Calculated properties

Calculations on PbAs in #12 (uniaxial strain ε = -1.5% along [001]) with r2SCAN+rVV10 yield a longest distance from As to its first shell of neighbours of 2.428 Å and a mean transverse strain of 0.370 %.